{"compound": "BaO6H4", "space_group": "P1", "method": "r2SCAN", "calculated VBM–CBM gap [eV]": 3.60}